Simulation summary

According to DFT (r2SCAN), Y$_{6}$In$_{3}$O (yttrium indium oxide) (Cmc2$_{1}$) has a bulk modulus of 57 GPa. According to r2SCAN+U+rVV10, NH$_{4}$FePO$_{4}$·H$_{2}$O (Pc) has a bulk modulus of 55 GPa. At the r2SCAN+rVV10 level, EuHfF$_{7}$ (europium hafnium fluoride) (P2$_{1}$) shows a bulk modulus of 34 GPa. According to DFT (r2SCAN), pyrochlore La$_{2}$Hf$_{2}$O$_{7}$ (Fd$\bar{3}$m) has a bulk modulus of 176 GPa. At the DFT (r2SCAN) level, BaRu$_{6}$Rh$_{6}$Si$_{6}$ (barium ruthenium rhodium silicide) (R$\bar{3}$m) (spin-restricted) shows a bulk modulus of 174 GPa. According to DFT (r2SCAN), YMoN$_{3}$ (yttrium molybdenum nitride) (R3c) has a bulk modulus of 149 GPa. According to DFT (r2SCAN), Zn$_{2}$SiSe$_{4}$ (I$\bar{4}$) has a bulk modulus of 46 GPa. According to r2SCAN+U+rVV10, Cu$_{6}$FeO$_{8}$ (copper iron oxide) (Fm$\bar{3}$m) has a bulk modulus of 156 GPa.